First-principles data

We ran r2SCAN on KScS$_2$O$_8$ (C2/m, no. 12) and found that its formation energy is -2.21 eV per atom. When LiICl2 (R-3m) is calculated with r2SCAN+D4, the formation energy is -1.11 eV per atom. We ran r2SCAN+rVV10 on GaCsSbBr$_7$ (Cmc2$_1$, no. 36) and found that its formation energy is -1.09 eV per atom. We ran r2SCAN on Na$_3$YF$_6$ (sodium hexafluoroyttrate) (Pc, no. 7) and found that its formation energy is -3.53 eV per atom. When CaN$_2$ (calcium diazenide) (I4/mmm, no. 139) is calculated with PBEsol, the formation energy is -0.64 eV per atom. When Zn$_2$LiGe (Fm$\bar{3}$m, no. 225) is calculated with r2SCAN, the formation energy is 0.01 eV per atom. When NaBi3O4Cl2 (Amm2) is calculated with r2SCAN+rVV10, the formation energy is -1.58 eV per atom. When Li2CuAs (F-43m) is calculated with r2SCAN, the formation energy is -0.54 eV per atom. We ran PBEsol on cubic perovskite CoCaH$_3$ and found that its formation energy is -0.50 eV per atom. We ran r2SCAN+rVV10 on Pb$_3$O$_5$C (Pnma, no. 62) and found that its formation energy is -1.42 eV per atom. When it is measured, the formation enthalpy is -273 kcal/mol (298 K). When KZnInBrCl3 (Pnma) is calculated with r2SCAN, the formation energy is -1.47 eV per atom. When Ag5BrF4 (R-3m) is calculated with r2SCAN+rVV10, the formation energy is -1.02 eV per atom. We ran r2SCAN on LaOS (C2/m) and found that its formation energy is -2.70 eV per atom. When ZnY$_2$O$_2$ (I4/mmm, no. 139) is calculated with r2SCAN, the formation energy is -2.57 eV per atom. We ran r2SCAN on Ba$_2$Po$_5$Te (P4/mmm, no. 123) and found that its formation energy is -0.85 eV per atom. We ran r2SCAN+D4 on Li$_2$CN$_2$ (lithium cyanamide) (I4/mmm, no. 139) and found that its formation energy is -0.79 eV per atom. We ran r2SCAN on La4Pt3 (I-43d) and found that its formation energy is -1.11 eV per atom. We ran r2SCAN on BiNaRb$_2$F$_6$ (P2$_1$/c, no. 14) and found that its formation energy is -2.84 eV per atom. When Heusler InPd$_2$Mg is calculated with PBEsol, the formation energy is -0.68 eV per atom. When HfLiF$_5$ (C2/c, no. 15) is calculated with r2SCAN, the formation energy is -3.82 eV per atom. We ran r2SCAN on TlVO$_5$Te (Cc, no. 9) and found that its formation energy is -1.68 eV per atom. When AlHfB$_4$ (P6/mmm, no. 191) is calculated with r2SCAN, the formation energy is -0.48 eV per atom. We ran r2SCAN+rVV10 on BeKBr$_3$ (C2/m, no. 12) and found that its formation energy is -1.50 eV per atom. When NOBrF$_6$ (P1, no. 1) is calculated with r2SCAN+D4, the formation energy is -0.84 eV per atom.